{"formula": "hexagonal LiZnSb", "sg": "P63mc", "case": "at 300 kelvin", "xc": "r2SCAN", "phonon frequency at 50% of cumulative κ_lat (grain size 100 nm) [1/cm]": 51, "phonon frequency at 90% of cumulative κ_lat (grain size 100 nm) [1/cm]": 114}
{"formula": "orthorhombic Mg3CrN4", "sg": "Pmn21", "xc": "r2SCAN", "average on-site force constant of Mg [N/m]": 167, "average on-site force constant of Cr [N/m]": 713, "average on-site force constant of N [N/m]": 280}
{"formula": "NH4Co(HCO2)Cl2", "sg": "C2/c", "xc": "r2SCAN+U+rVV10 and HSE06", "wavenumber of the most intense infrared band [1/cm]": 3122, "IR intensity of the most intense mode [km/mol]": 1863, "total IR intensity [km/mol]": 7647, "ωLO,max [1/cm]": 3421}
{"formula": "inverse spinel NiFe2O4", "sg": "Imma", "xc": "r2SCAN+U", "rms displacement u_rms of Ni along [100] at T = 298 K [Å]": 0.065, "rms displacement of Ni along the b axis at 298 K [Å]": 0.063, "rms thermal displacement of Ni atoms parallel to c at 298 K [Å]": 0.064, "rms displacement u_rms of Fe along [100] at T = 298 K [Å]": 0.062, "rms displacement of Fe along the b axis at 298 K [Å]": 0.066, "rms thermal displacement of Fe atoms parallel to c at 298 K [Å]": 0.064}
{"formula": "ZrAl3-type Pd3In", "case": "mobile holes (h⁺)", "xc": "r2SCAN + SOC", "remark": "The undoped crystal's own electrons and holes change the coefficient by 10 μV/K or more up to 10²¹ per cm³ at 300 K, up to 10²¹ at 600 K and up to 10²¹ at 900 K, and the second set's often at heavier doping and lower temperature too. Those values, of which some even have their sign reversed, hang on the overlap, and on giving electrons and holes the same relaxation time", "thermopower at 900 K for a doping level of 1e+18 cm⁻³ [uV/K]": -12, "thermopower at 900 K for a doping level of 1e+19 cm⁻³ [uV/K]": -12, "thermopower at 900 K for a doping level of 1e+20 cm⁻³ [uV/K]": -11, "thermopower at 900 K for a doping level of 1e+21 cm⁻³ [uV/K]": -8}
{"formula": "monoclinic ZnSnO2", "sg": "C2/m", "case": "mobile holes (h⁺)", "xc": "HSE06 + SOC", "thermopower at 900 K for a doping level of 1e+18 cm⁻³ [uV/K]": 803, "thermopower at 900 K for a doping level of 1e+19 cm⁻³ [uV/K]": 605, "thermopower at 900 K for a doping level of 1e+20 cm⁻³ [uV/K]": 407, "thermopower at 900 K for a doping level of 1e+21 cm⁻³ [uV/K]": 214}
{"formula": "triclinic C10H16CdN2O4S4", "sg": "P-1", "xc": "r2SCAN+rVV10", "remark": "without LO-TO splitting", "maximum zone-center phonon frequency (no LO-TO splitting) [1/cm]": 3140}
{"formula": "Y6ZnSi2S14", "sg": "P3", "xc": "HSE06", "high-frequency dielectric constant": 6.29, "refractive index": 2.51, "n_max − n_min": 0.009, "sub-bandgap reflectance": 0.185, "electronic polarisability [Å³ per formula unit]": 72.6}